rutile (TiO2), Tc(Ti), charge 0, spin 3/2, about D2h symmetry, nucleus: Ti with 6 O at 1.93 to 2.00 Å, 3.57 Å from the atom with the most spin, mean of 4 alike by r2SCAN on HSE06 geometries (remark: not checked against measurements) → nuclear quadrupole coupling constant CQ of ⁴⁷Ti -18.3 MHz